With r2SCANh, we obtain for monoclinic Li$_3$B$_{13}$N$_{14}$ in Pc a formation energy of -1.3 eV/atom.

Calculations on tetragonal EuPt$_2$Cd$_2$ in I4/mmm with DFT-r2SCAN yield a formation energy of -0.7 eV/atom.

With DFT-r2SCAN, we obtain for tetragonal YRu$_2$Ga$_2$ in I4/mmm a volume of 18 Å³/atom.

With r2SCAN+rVV10, we obtain for monoclinic PdIBr in Pc a volume of 29 Å³/atom.

With DFT-PBE, we obtain for tetragonal CsTaN$_2$ in I$\bar{4}$2d a density of 6.50 g/cm³, an energy above competing phases of -207 meV/atom and a cohesive energy of 5.77 eV/atom.

With DFT-r2SCAN, we obtain for stishovite (SiO2) in P42/mnm a bulk modulus of 310 GPa. Experiment gives it a bulk modulus of 298 GPa (rutile, 300 K).

With r2SCAN0, we obtain for Li2BeF4 in Pnma a magnetic moment of 0.0 μB/atom.

Calculations on tetragonal ordered Na$_{0.5}$Li$_{0.5}$Cl in P$\bar{4}$n2 with r2SCAN+rVV10 yield a magnetic moment of 0.0 μB/atom.

Calculations on NaCdSb in Pnma with DFT-HSE06 yield a calculated least direct gap of 0.63 eV.

With RPBE against the same mixture, we obtain for Fe2TiO5 in Cmcm (compare: mixture) an energy in RPBE above the mixture of its competing phases of 23 meV per atom.

With DFT-HSE06, we obtain for cubic thallium magnesium chloride in Pm$\bar{3}$m a calculated band gap of 5.3 eV.

With r2SCAN+rVV10, we obtain for cubic TlPb$_3$Cl$_9$ in Pm$\bar{3}$m a formation energy of -1.2 eV/atom.

Calculations on cubic potassium hexaiodorhenate in Fm$\bar{3}$m with r2SCAN+rVV10 yield a density of 4.86 g/cm³, an energy above competing phases of 23 meV/atom and a cohesive energy of 2.84 eV/atom.

With DFT-r2SCAN, we obtain for orthorhombic K$_2$V$_2$Br$_5$F in Pmn2$_1$ a formation energy of -1.8 eV/atom.

Calculations on orthorhombic Li$_2$BaTe$_2$ in Pnma with r2SCAN+rVV10 yield a formation energy of -1.5 eV/atom.

Calculations on trigonal CuTi$_2$TaS$_6$ in P$\bar{3}$1m with r2SCAN+rVV10 yield a formation energy of -1.3 eV/atom.